Computed values

SrRuFeO6 [P-31m]
functional: HSE06
remark: not the ground state
electronic density of states near the Fermi level (within about 0.4 eV): 0.317 states/eV per atom
spin polarisation near the Fermi level: 32.96 %
maximum local spin moment: 2.924 μ_B

AlB2-type MnB2 [P6/mmm]
functional: SCAN
electronic density of states near the Fermi level (within about 0.4 eV): 0.146 states/eV per atom
maximum local spin moment: 3.056 μ_B
expt.: ordered moment 2.6 μB (for Mn, 77 K)